DFT (LDA) predicts that Pb2Mg2SSe3 [P4mm] (+1.5% biaxial strain in the (110) plane) has a hole mass (harmonic mean over directions) of 0.298 m_e, an energy relative to the unstrained cell of 4.787 meV/atom and a mean in-plane stress, positive in tension of 2.123 GPa.
DFT (r2SCAN) gives orthorhombic HZO (HfZrO4) [Cmmm] an elastic Debye temperature of 541.7 K.
r2SCAN+D3(BJ) predicts that triclinic C4H5BrClN3 [P-1] (remark: doubtful) has a hole mass (harmonic mean over directions) of 1.626 m_e.
BLYP gives monoclinic YLuTi2O7 [C2] a calculated band gap of 3.80 eV.